Simulation summary

Calculations on rhombohedral ScZnAlO4 (R3m) with SevenNet-0 (machine-learned potential) yield a bulk elastic modulus of 166 GPa.

With GGA-PBEsol, we obtain for Cu3TaSeS3 (R3m) a bulk elastic modulus of 44 GPa.

With GFN1-xTB (tight binding), we obtain for Sn2SiGe3 (Cmc21) a bulk elastic modulus of 71 GPa.

With PET-MAD-S 1.6 (machine-learned potential), we obtain for orthorhombic CsRbSr2Cl6 (Amm2) a bulk elastic modulus of 19 GPa.

Calculations on tetragonal Fe2Co3Ni3 (P4mm) with SevenNet-0 (machine-learned potential) yield a bulk elastic modulus of 153 GPa.

With GGA-PBE, we obtain for trigonal Al2AsSb (P3m1) a bulk elastic modulus of 56 GPa.

With SevenNet-0 (machine-learned potential), we obtain for triclinic SnSiGe2O8 (P-1) a bulk elastic modulus of 213 GPa.

Calculations on rhombohedral B2NP (R3m) with GGA-PBEsol yield a bulk elastic modulus of 222 GPa.

Calculations on VW3Ge2Si6 (C2/m) with PET-OMAD-S (machine-learned potential) yield a bulk elastic modulus of 199 GPa.

Calculations on cubic InGa3N4 (P-43m) with GFN1-xTB (tight binding) yield a bulk elastic modulus of 93 GPa.

Calculations on CdP2 (I4122) with PET-OMat-S+D3(BJ) (machine-learned potential) yield a bulk elastic modulus of 48 GPa.

Calculations on rhombohedral CuAlHfTiO6 (R3) with MACE-MPA-0 (machine-learned potential) yield a bulk elastic modulus of 172 GPa.